DFT results

[r2SCAN+rVV10] Ba2BiAt (space group R-3m): mean Bader charge (Ba) = 1.32 e, mean Bader charge (Bi) = -1.82 e, mean Bader charge (At) = -0.83 e
[DFT-r2SCAN] ScIr2Al (space group P4/mmm): colour CIELAB (L*) = 79, colour CIELAB (a*) = -5, colour CIELAB (b*) = 10, colour CIELAB (C*) = 11
[r2SCAN+rVV10 shifted to the HSE06 gap] Li2BaSiSe4 (space group I-42m): refractive index at 589 nm (across c) = 2.36, refractive index at 589 nm (along c) = 2.34
[DFT-HSE06] C6H10Cu2N20 (space group P21/c): calculated band gap = 2.65 eV
[DFT-r2SCAN] TlCdGaF6 (space group Imma): calculated band gap = 4.81 eV
[DFT-r2SCAN] Ca2Mg (space group I4/mmm): quadrupole coupling size (Mg) = 0.441 MHz, highest NQR line (Mg) = 0.132 MHz
[DFT-r2SCAN] Mg2Ni2Al3 (space group C2/m): quadrupole coupling size (Ni) = 13.2 MHz, highest NQR line (Ni) = 6.66 MHz
[DFT-r2SCAN] YAlWO6 (space group P-31c): mean electron effective mass = 1.40 electron masses
[DFT-r2SCAN] Sc3Sn2 (space group P4/mbm): interband ε2 (0.5 eV) = 40, interband ε2 (0.75 eV) = 36, interband ε2 (1 eV) = 23, interband ε2 (1.25 eV) = 14, interband ε2 (1.5 eV) = 15, interband ε2 (2 eV) = 15
[DFT-r2SCAN] Sc3Co2ZnIn3 (space group P-6): formation energy = -0.38 eV per atom
[DFT-HSE06] Eu2MgWO6 (space group I4/m): calculated least direct gap = 1.33 eV
[r2SCAN+rVV10] Rb2SiOSe2 (space group C2/m): mean electron effective mass = 0.35 electron masses